Simulation summary

Calculations on CoCaAs (Pnma) with DFT (r2SCAN) yield a magnetic moment of 0.7 Bohr magnetons per atom.